At the hybrid DFT (HSE06) level, NaPbLaTe₃ [Imm2] shows a computed E_gap of 2.1 eV. At the AMSET without the carriers' screening of phonons (r²SCAN's bands fitted to HSE06's, with spin-orbit coupling) level, Pb4SbP3 [P-3] (temperature: 600, bands: hse06, carriers: holes, doping: 19) shows a 1/τ_POP (holes, pure crystal, 600 K) of 39.0 per ps and an AMSET thermopower at 600 K for 10¹⁹ cm⁻³ hole doping of 485 uV/K. At the DFT (r2SCAN) level, the (110) surface of Fe3Co4Ga [Im-3m] shows a surface formation energy of 2.5 J/m2. According to Boltzmann equation in r²SCAN, Ca₂ZnSiTe [P6₃/mmc] (temperature: 300) (remark: without scattering by electrons) has a direction-averaged lattice contribution to the thermal conductivity at 300 K from Boltzmann transport theory at the r2SCAN level of 4.24 W/(m K), a lattice thermal conductivity along the least conductive direction at 300 K (r2SCAN) of 3.19 W/(m K) and a ratio of the largest to the smallest principal lattice thermal conductivity at 300 K calculated with r2SCAN of 1.5. At the r²SCAN+U level, BeFeSiO₄ [R3] shows a rigidity modulus of 51 GPa and an elastic modulus of 139 GPa. According to r²SCAN+U, Cu₂MgO₄ [P2/m] has an E_form of -1.2 eV atom⁻¹. At the DFT (r2SCAN) level, Nd₂NiRh₃Ge₄ [P4̄m2] (remark: 4f moments left out) shows a magnetic moment per atom of 0.0 μB per atom. According to Boltzmann equation in r²SCAN, Cu₂MnS₂ [C2] (temperature: 300) has a mean fractional phonon linewidth ⟨Γ/ω⟩ at T = 300 K from r²SCAN of 5.6 % and a wave-like tunneling fraction of the lattice thermal conductivity at 300 K calculated with r2SCAN of 19 %. At the DFT (r2SCAN) level, Fe2CoNi [P4/mmm] shows a magnetic moment per atom of 2.2 μB per atom. According to strained cells' levels (r²SCAN, without spin-orbit coupling), BaCuScTe3 [Cmcm] (temperature: 600, bands: hse06, carriers: holes, doping: 19) has a valence-band deformation potential of 1.9 eV. At the DFT (r2SCAN) level, CoRuSi₃ [P4̄c2] shows an atomic volume of 13 Å³ per atom. According to a learned potential, harmonic, on a structure that the potential relaxed and DFT didn't, K₂Na₂SrFe₃P₄O₁₆ [P2₁/c] has a lowest Γ-point optical phonon frequency from a machine-learned potential (negative if imaginary) of 44 1/cm, a MLIP highest zone-center phonon frequency without the non-analytical correction of 1175 1/cm, a lowest cell-doubling zone-boundary phonon frequency (MLIP, imaginary modes shown as negative) of 42 1/cm, a largest imaginary phonon frequency from a machine-learning potential (given as negative, 0 if none) of 0 1/cm, a highest phonon frequency from a machine-learned interatomic potential of 1182 1/cm and an average phonon frequency from a machine-learning interatomic potential of 427 1/cm. According to DFT (r2SCAN), CaIr6Si4 [P-6m2] has a mass density of 13.45 g cm⁻³, a signed distance to the hull of all other phases (positive above) of 6 meV/atom, an E_coh per atom of 6.59 eV atom⁻¹ and an electronic density of states at the Fermi level N(EF) of 0.28 per eV per atom. According to DFT (r2SCAN), Tl₄BaS₇ [Pmn2₁] has a mass density of 5.83 g cm⁻³, a signed distance to the hull of all other phases (positive above) of 80 meV/atom and an E_coh per atom of 3.16 eV atom⁻¹. According to r²SCAN with spin-orbit coupling, Al₂BiP [I4̄2d] has a split-off energy Δ0 at the VBM in r²SCAN of 1.181 eV, a VB-edge spin splitting Δv from r2SCAN of 5 meV, a linear spin-splitting coefficient at the valence band maximum (r2SCAN) of 0.21 eV Å, a Rashba character of the spin texture around the valence band maximum in r²SCAN of 0.00 % and a single-axis spin fraction at the valence band edge in r²SCAN of 50 %. At the r²SCAN+U level, Ca₂AgNi₂V₃O₁₂ [I4₁/acd] (temperature: 300) shows a 4-phonon to total scattering rate ratio τ_4ph⁻¹/τ_tot⁻¹ for heat-carrying modes (phonon BTE, r2SCAN+U, 300 K) of 8.0 % and a phonon mean free path at 50% cumulative lattice thermal conductivity at 300 K (BTE, r2SCAN+U) of 31.0 nm. According to HSEsol, trirutile Ta₂VO₆ has a high-frequency relative permittivity of 5.83, a lowest Γ-point optical vibrational wavenumber of 47 1/cm, a max. Gamma-point phonon frequency (incl. LO/TO splitting) of 880 1/cm, a largest principal value of Z*(Ta) of 8.67 e and a maximum principal refractive index n_max of 2.58. At the HSE06+D3 level, Ti3GeO8 [P-4m2] shows a computed E_gap of 3.7 eV. At the DFT (r2SCAN) level, Co₃Sn₂Ge (101̄0) [P6/mmm] shows an E_vac − EF of 4.5 eV. At the r²SCAN+rVV10 level, HfZrCl₈ [P2] shows a mass density of 3.40 g cm⁻³, a signed distance to the hull of all other phases (positive above) of 0 meV/atom and an E_coh per atom of 4.48 eV atom⁻¹. According to r²SCAN+U, NaAgCu2O4 [P-1] has an E_form of -0.8 eV atom⁻¹. According to r²SCAN+rVV10, TmAgGeTe₃ [P3m1] has a lightest principal electron mass of 0.64 m_e, a maximum directional electron effective mass of 0.68 m_e, a vertical energy gap from the conduction band edge to the next band up of 0.36 eV, a minimum CB to CB+1 separation ΔE_min around the CBM of 0.33 eV, an energy of the lowest opposite-spin conduction state above the conduction band minimum of 0.00 eV and a minimum eigenvalue of the hole effective-mass tensor of 0.29 m_e. At the DFT (r2SCAN) level, La₂Ti₄O₁₁ [P6₃/m] shows a mass density of 5.56 g cm⁻³, a signed distance to the hull of all other phases (positive above) of 79 meV/atom and an E_coh per atom of 6.86 eV atom⁻¹. According to r²SCAN+rVV10, the (40-41) surface of CClF3 [R3m] has a surface formation energy of 0.1 J/m2. At the r²SCAN+U level, V4Mo2O15 [C2/m] shows an atomic volume of 13 Å³ per atom. According to DFT (r2SCAN), Zn₃Be₂S₅ (201̄) [P2₁] has a surface formation energy of 0.5 J/m2. At the DFT (r2SCAN) level, Hf₂Al₃ (010) [Fdd2] shows a surface formation energy of 2.1 J/m2. According to DFT (r2SCAN), the (11-20) surface of BeZrN2 [P3m1] has a surface formation energy of 1.4 J/m2. At the DFT (r2SCAN) level, CuB₆AsSe [Pmna] shows an atomic volume of 12 Å³ per atom. At the r²SCANh, of the electrons alone, at long wavelengths level, TiTa2O4N2 [P-1] shows a n of 2.668 and a linear birefringence of 0.149. At the DFT (r2SCAN) level, Zr₂B₂N [R3̄m] shows a magnetic moment per atom of 0.0 μB per atom. At the strained cells' levels (r²SCAN, without spin-orbit coupling) level, Sc6MoO12 [R-3] shows a conduction-band deformation potential of 1.2 eV.